Calculated properties

| Crystal | Case | Theory | Remark | Result |
|---|---|---|---|---|
| α-quartz SiO2(0001) with 9.7 geminal silanols per nm² | O atom (in CH2O; bonded to C, and to Si of the surface; accepting an H bond from O) of reacted HCHO (turned into CH3O2 (with OH from the slab, on Si)), coverage 0.70 per nm² | HSE06 ΔSCF on r2SCAN+rVV10 geometries | its lab check passed, but had no case like this; other products may be lower | core-level O 1s binding energy (from the vacuum level of the adsorbate-free surface, calibrated to one measured line) 538.26 eV; core-level O 1s binding-energy shift (relative to the substrate's own line) 0.28 eV |
| hydroxylated monoclinic ($\bar{1}$11) HfO$_{2}$ with surface densities of 2.3 × 10¹⁴ cm⁻² terminal OH, 2.3 × 10¹⁴ cm⁻² bridging OH and 2.3 × 10¹⁴ cm⁻² H$_{2}$O | - | HSE06 ΔSCF on r2SCAN+rVV10 geometries | its lab check passed, but had no case like this | core-level O 1s binding energy (interior line, about 5 Å deep, from the vacuum level, calibrated to one measured line) 534.72 eV |